First-principles data

* Hf<sub>2</sub>ZrTiN<sub>4</sub>Br<sub>4</sub>, two-dimensional crystal, +2.25% in-plane biaxial strain: DFT-r2SCAN mean distance to the nearest neighbour 2.296 Å, height between the outermost atoms 5.702 Å, shortest distance from N to its first shell of neighbours 2.015 Å, longest distance from N to its first shell of neighbours 2.202 Å